Simulation summary

Compound  Space group  Method  Result
K2MnO8P2  No. 147  r2SCAN+U shifted to the HSE06 gap  zero-frequency electronic refractive index 1.79; ε_∞ 3.19; n at 589 nm 1.85; birefringence in the long-wavelength limit 0.006; birefringence at a wavelength of 589 nm 0.007; Abbe number 14
AsBrO2V  No. 11  r2SCAN+U  hole effective mass along [010] 2.9 m₀; m*_h (∥ [101]) 4.4 m₀; effective mass of holes at an angle of 10° to [10−1] 24 m₀
EuYAl6(BO3)8  C2  r2SCAN shifted to the HSE06 gap  refractive index at 16° from [001] at a wavelength of 589 nm 1.67; refractive index n_b at 589 nm 1.78; principal refractive index at 589 nm (29° from a) 1.79
BaSb2Sn2  No. 139  r2SCAN+rVV10  real part of the dielectric function at 633 nm 5.9; imaginary permittivity ε″ at 633 nm 20